Calculated properties

[DFT (r2SCAN)] interstitial diffusion of H along the (10-12) twin boundary of WC-type TaN (remark: not checked against measurements): ΔE_seg (reference: same defect in bulk TaN, negative = segregation favored) = -1.31 eV